Computed values

CoNi6 (C2/m, #12) by MEAM (force field) => arithmetic mean of the Voigt and Reuss shear moduli 93.09 GPa, Young's modulus (Voigt–Reuss–Hill average) 241.1 GPa, Poisson's ratio νH in the Hill approximation 0.295, longitudinal wave velocity of the polycrystalline aggregate 5.994 km/s, aggregate shear-wave velocity VS 3.233 km/s, Debye temperature (elastic) 483.9 K
CdMg3SeS3 (Pmm2, #25) by PET-MAD-S 1.6 (machine-learned potential) => arithmetic mean of the Voigt and Reuss shear moduli 19.36 GPa, Young's modulus (Voigt–Reuss–Hill average) 52.08 GPa, maximum zone-centre vibrational frequency of the computational cell 355.9 cm-1, Poisson's ratio νH in the Hill approximation 0.345, longitudinal wave velocity of the polycrystalline aggregate 5.137 km/s, aggregate shear-wave velocity VS 2.498 km/s
Na2TaNbO6 (P4mm) by MACE-MPA-0 (machine-learned potential) => arithmetic mean of the Voigt and Reuss shear moduli 64.08 GPa, Young's modulus (Voigt–Reuss–Hill average) 165.8 GPa, stiffness matrix element C11 276.9 GPa, stiffness matrix element C12 130.0 GPa, stiffness matrix element C13 85.16 GPa, stiffness matrix element C33 143.3 GPa
TiSn3S4Se4 (R3m, #160) by PET-OMat-S (machine-learned potential) => arithmetic mean of the Voigt and Reuss shear moduli 22.20 GPa, Young's modulus (Voigt–Reuss–Hill average) 55.33 GPa, stiffness matrix element C11 69.90 GPa, stiffness matrix element C12 22.65 GPa, stiffness matrix element C13 17.42 GPa, stiffness matrix element C33 72.61 GPa
In2Ga4As5Sb (Cm, #8) by PBEsol => arithmetic mean of the Voigt and Reuss shear moduli 32.16 GPa, Young's modulus (Voigt–Reuss–Hill average) 81.79 GPa
LiAsSe2 (C2/m, #12) by MACE-MPA-0 (machine-learned potential) => arithmetic mean of the Voigt and Reuss shear moduli 11.08 GPa, Young's modulus (Voigt–Reuss–Hill average) 26.94 GPa, Poisson's ratio νH in the Hill approximation 0.216, longitudinal wave velocity of the polycrystalline aggregate 2.679 km/s, aggregate shear-wave velocity VS 1.613 km/s, Debye temperature (elastic) 185.7 K
Pt5Pd2NiSi8 (Pm) by MACE-MPA-0 (machine-learned potential) => arithmetic mean of the Voigt and Reuss shear moduli 68.12 GPa, Young's modulus (Voigt–Reuss–Hill average) 180.4 GPa
Ga5N2PSbAs (Cm) by SevenNet-l3i5 (machine-learned potential) => arithmetic mean of the Voigt and Reuss shear moduli 21.37 GPa, Young's modulus (Voigt–Reuss–Hill average) 57.70 GPa, maximum zone-centre vibrational frequency of the computational cell 346.9 cm-1, ΔH_mix relative to Ga5N2PAs2 (Cm) and Ga5N2PSb2 (Cm) 6.496 meV/atom